Calculated properties

1. tetragonal F₄GaK [I4̄m2], Zn on the Ga site (ZnGa), 1 in 5: LDA M_tot per cell 1 Bohr magnetons, largest on-site spin moment 0.203 Bohr magnetons
2. Au, (311)-oriented slab, about 12 Å thick, with Co for the outermost Au: PBE total magnetic moment per atom 0.41 μB per atom
3. monoclinic ordered Hf₀.₅Ti₀.₅Si₂ [Pm]: SevenNet-0 (machine-learned potential) average volume per atom 15.5 Å³ per atom
4. Y2Si2O7, (110) film, about 11 Å thick: PBE calculated Eg^dir 4.212 eV
5. InAl2N2P [P3m1], neutral P vacancy, 24-atom cell: LDA electronic DOS in a window of about ±0.4 eV centered on the Fermi energy 0.127 states/eV per atom
6. monoclinic ordered Si₀.₅Ge₀.₅ [Cm], Sb on the Ge site (SbGe) (site 2 of 7), 1 in 21: PBE calculated widest band gap in the vicinity of the Fermi level 0.250 eV, calculated energy gap between occupied and unoccupied states 0.000 eV; vs measured: Si0.5Ge0.5 (alloy, amorphous): optical gap = 1.45 eV (film, hydrogenated a-Si,Ge:H, about 50 at.% Ge, glow discharge, Tauc plot)
7. hexagonal BiNa₃ (0001) surface [P6₃/mmc], 19.2 Å film: MACE-MPA-0 (machine-learned potential) surface energy 0.21 J/m2
8. rhombohedral ordered AlP₀.₂As₀.₈ [R3m], neutral As on the Al site (AsAl) (site 3 of 5), 40-atom cell: PBEsol average displacement of first-nearest-neighbor atoms away from the defect site 0.124 Å, maximum displacement of a host atom from its unrelaxed position 0.142 Å
9. tetragonal ordered Ga₀.₂Al₀.₈As (100) surface [I4̄], 13.5 Å film: PBEsol surface energy 1.28 J/m2
10. Au2Ag [Immm]: PBEsol average volume per atom 16.8 Å³ per atom
11. B2NP [R3m], (11-20) surface, 7.2 Å film: HSE06 calculated band-gap energy 1.05 eV
12. trigonal CuI [P3m1], 2D sheet, 2 layers: HSE06 calculated Eg^dir 3.084 eV; vs measured: bulk CuI (γ, zincblende, F-43m): band gap = 3.12 eV (0 K, direct)